Formula & Symmetry & Case & Theory & Result \\
\hline
Ga₂NbZr₃C₂ & P3m1, No. 156 & - & r²SCAN & DOS near EF (about ±0.2 eV) 0.343 states/eV per atom \\
Heusler InAu₂Y & - & (110) face, film thickness 7.3 Å & DFT-LDA & DOS near EF (about ±0.2 eV) 0.493 states/eV per atom \\
orthorhombic RuB₂ & - & (110) face, film thickness 7.3 Å & MS0 & DOS near EF (about ±0.2 eV) 0.339 states/eV per atom \\
InVTiC & P6₃mc, No. 186 & - & GGA-PBEsol & DOS near EF (about ±0.2 eV) 0.608 states/eV per atom \\
InAgLa₄ & P4/mmm, No. 123 & (110) face, film thickness 11.1 Å & HSE & DOS near EF (about ±0.2 eV) 0.874 states/eV per atom \\
MoHfSi & P6̄2m, No. 189 & (101̄0) face, film thickness 6.1 Å & TASK & DOS near EF (about ±0.2 eV) 0.670 states/eV per atom \\
NbTa₁₀ & C2/m, No. 12 & (001) face, film thickness 7.1 Å & HSE & DOS near EF (about ±0.2 eV) 0.698 states/eV per atom \\
Cu₅Rh & - & (010) film, thickness ~7 Å, Pt replacing the outermost Cu atoms & HSE12s & DOS near EF (about ±0.2 eV) 0.521 states/eV per atom \\
TaTe₅ & Cmcm, No. 63 & sheet, 2-layer stack & HSE06+D3(BJ) & DOS near EF (about ±0.2 eV) 0.359 states/eV per atom \\
BiMg₅ & R32, No. 155 & (101̄0) face, film thickness 9.6 Å & GGA-PBEsol & DOS near EF (about ±0.2 eV) 0.514 states/eV per atom \\
CrRh8 & I4/mmm & (110) surface, 11.3 Å film & r²SCAN & DOS near EF (about ±0.2 eV) 1.177 states/eV per atom \\
Ga₄Mn₃ & R3̄m, No. 166 & (0001) face, film thickness 6.5 Å & HISS & DOS near EF (about ±0.2 eV) 0.256 states/eV per atom; spin polarization near the Fermi level -9.05 %; largest atomic spin magnetic moment 4.071 μ_B \\